{"compound": "4H-CSi", "system": "nearest-neighbor v_Si–C_Si pair, 4H polytype, charge -1, spin 3/2, on the hexagonal site of Si and the quasi-cubic site of Si, about Cs symmetry, nucleus: C with 1 C at 1.69 Å and 3 Si at 1.93 to 1.94 Å, 2.73 Å from the atom with the most spin", "method": "r²SCAN on HSE06 geometries", "remark": "in a test radical the isotropic part was over 25% off the all-electron value", "¹³C isotropic hyperfine parameter a_iso [MHz]": 14.4, "dipolar part of the ¹³C hyperfine interaction, (A∥ − A_iso)/2 [MHz]": -0.84}
{"compound": "superlattice of alternating rutile TiO2 and GeO2 layers in the (100) orientation", "system": "alternating blocks of 3 and 1 cation layers, unstressed cell, P2/m, crystallographic axes of ideal rutile", "method": "r²SCAN+rVV10", "remark": "this method missed its lab check; undoped rutile TiO2 comes out much too soft", "soft TO mode frequency for E ∥ a [cm-1]": 188, "soft-mode frequency (E ∥ b) [cm-1]": 188, "soft-mode frequency (E ∥ c) [cm-1]": 88, "Δε_soft/ε_ion along a": 0.16, "relative contribution of the soft mode to the lattice dielectric constant along b": 0.51, "soft-mode fraction of the ionic dielectric constant along c": 0.28}
{"compound": "entrance-channel complex of the gas-phase NbBr5 + Al(CH3)2Cl → NbBr4Cl + Al(CH3)2Br exchange reaction", "system": "in the singlet electronic state", "method": "ωB97X-D3(BJ)", "Al–Br separation for the bond created by the reaction [Å]": 2.65, "Mayer bond order for the aluminum–bromine bond established in the course of the reaction": 0.35}
{"compound": "amorphous In-Ga oxide (In:Ga = 1:5)", "system": "O atom (bonded to 3 Ga; 2.86 Å from the defect) at an O vacancy holding one H (charge +1; as H on metal; the missing O was bonded to 3 Ga; nearest metals Ga at 1.8 Å, Ga at 1.8 Å, Ga at 2.2 Å, Ga at 3.5 Å and Ga at 3.9 Å)", "method": "DFT (r2SCAN)", "remark": "such values missed their lab check; a learned potential made the glass", "¹⁷O quadrupolar coupling constant C_Q [MHz]": 4.94, "EFG tensor asymmetry": 0.15}
{"compound": "gas-phase dissociative electron attachment e⁻ + GeCl3(dmp) → GeCl3 + dmp⁻", "system": "dmp: 3-dimethylaminopropyl", "method": "B2GP-PLYP-D3(BJ)//ωB97X-D3(BJ)", "remark": "not checked against measurements", "Eth (thermochemical, 0 K) [eV]": 3.51}
{"compound": "rocksalt-structured AlN with 8.33% of its cation sites taken by Mg and 4.17% by Ta", "system": "fully relaxed, single Al42Mg4Ta2N48 SQS", "method": "HSE06 on r²SCAN+rVV10 geometries", "remark": "the same calculation in r2SCAN+rVV10 missed its lab check", "energy difference from the wurtzite phase, E − E_wurtzite [meV per formula unit]": 244.2}
{"compound": "SiO2 (amorphous, ordinary density, from bond switching)", "system": "one H2O molecule, site of lowest insertion energy in one supercell, nearest atom of the unperturbed glass 2.11 Å from its center, tightest contact H–O 1.83 Å", "method": "r²SCAN+rVV10", "remark": "not checked against measurements; the glass is a bond-switching model", "incorporation energy E_inc (free-gas reference, negative means bound) [eV]": -0.63, "vibrational zero-point contribution to the solution energy E_sol [eV]": 0.15}
{"compound": "Mo(NH)F6* → Mo(HF)NF5* on the Mo/N-terminated β-Mo2N(001) surface", "method": "r²SCAN+rVV10//rev-vdW-DF2", "remark": "the same calculation in rev-vdW-DF2 missed its lab check; may include the slab's own magnetism; a reactant or product has no intact minimum; further bonds break past the saddle", "energy barrier for the surface reaction from the adsorbed initial state [eV]": 1.02}
{"compound": "gas-phase reaction Rh(thd)3 + H2 → RhH(thd)2 + Hthd", "system": "thd: 2,2,6,6-tetramethyl-3,5-heptanedionato", "method": "transition-state theory on ωB97M(2)//PBE0-D3(BJ)", "remark": "not checked against measurements; oxidative addition wasn't searched", "decadic logarithm of the rate per molecule (s⁻¹) at T = 200 °C with 100 Pa of the co-reactant": -13.5, "decadic logarithm of the rate per molecule (s⁻¹) at T = 300 °C with 100 Pa of the co-reactant": -10.2, "decadic logarithm of the rate per molecule (s⁻¹) at T = 400 °C with 100 Pa of the co-reactant": -8.0}
{"compound": "InGaZnO4 with an amorphous structure", "system": "Ga atom (bonded to 4 O; 3.62 Å from the defect) at interstitial H (charge -1; as H on metal; nearest metals In at 1.9 Å, In at 1.9 Å, Ga at 2.8 Å, Ga at 2.8 Å and Zn at 3.2 Å)", "method": "DFT (r2SCAN)", "remark": "not checked against measurements; a learned potential made the glass; usually not the lowest form at this charge; includes a lasting rearrangement of the glass; without the cell's charged background, about 0.2 eV higher per unit of positive charge; with the core hole its sign may differ", "initial-state Ga 1s core-level binding energy shift relative to the Ga average in the defect-free film [eV]": -0.40, "change in the atom's initial-state Ga 1s binding energy on introducing the defect [eV]": -0.27}
{"compound": "ordered Hf0.5Zr0.5O2", "space_group": "P-1", "system": "point defect Ta_Zr, ordered alloy", "method": "hybrid DFT (HSE06)", "remark": "spin-orbit coupling matters here, and is left out; less sure for a partly filled d or f shell; the host's gap may be too narrow; this method missed its lab check", "trap level Et − Ev (0/+) [eV]": 4.61, "trap depth Ec − Et (0/+) [eV]": 0.84, "trap level Et − Ev (-/0) [eV]": 5.16, "trap depth Ec − Et (-/0) [eV]": 0.29}
{"compound": "gaseous PdOCl⁺", "system": "cation of: chlorooxopalladium", "method": "ωB97M-V//ωB97X-D3(BJ)", "remark": "spin-contaminated", "ground-state multiplicity": 3}
{"compound": "dissociation of adsorbed H2 into 2 adsorbed H atoms on Al/Co-terminated CoAl(110)", "method": "harmonic transition-state theory on RPBE//rev-vdW-DF2", "remark": "it probably has a faster way to split; the saddle is mainly another motion than the bond's breaking", "lg(k_fwd/s⁻¹) at 200 °C": 9.6, "lg(k_fwd/s⁻¹) at 300 °C": 9.9, "lg(k_fwd/s⁻¹) at 400 °C": 10.0, "log10 of the reverse rate constant in s⁻¹ at 300 °C, per site at unit coverages": 2.1, "log10 of the reaction probability per gas-surface collision at 300 °C": -2.1}
{"compound": "monoclinic ZrO2", "space_group": "P21/c", "system": "F on O's site next to Si on Zr's site, charge +1, on the O site with 3 Zr at 2.05 to 2.16 Å, atom: Si with 5 O at 1.71 to 1.83 Å, part of the defect", "method": "DFT (r2SCAN)", "ground-state q_Bader(Si) [e]": 3.18}
{"compound": "HfO2 in the tetragonal P42/nmc structure with Mg replacing 9.38% of the cations, charge-balanced by vacancies on 4.69% of the O sites", "system": "fully relaxed, single Hf29Mg3O61 SQS", "method": "hybrid DFT (HSE06)", "remark": "the same calculation in r2SCAN+rVV10 missed its lab check; the tetragonal cell is distorted, and is tetragonal only on average; nearer to cubic than to tetragonal", "average low-frequency dielectric constant at constant strain": 28.0, "lowest principal static dielectric constant at constant strain": 23.3, "intermediate principal clamped static permittivity ε^S": 25.5, "maximum principal static dielectric constant, strain-clamped": 35.1}
{"compound": "bare anatase TiO2(101) slab", "system": "ordered monolayer of the phosphonic acid C12H27O3P (R-PO(OH)2 → RPO3H* + H*, R = dodecyl, H* on a surface anion), 5.17 molecules/nm², 2 per cell", "method": "rev-vdW-DF2", "remark": "this kind of calculation missed its lab check; protons moved, so the layer isn't quite the equation's product", "monolayer height, measured from the uncoated surface's highest atom to the molecules' highest atom with H omitted [Å]": 16.8}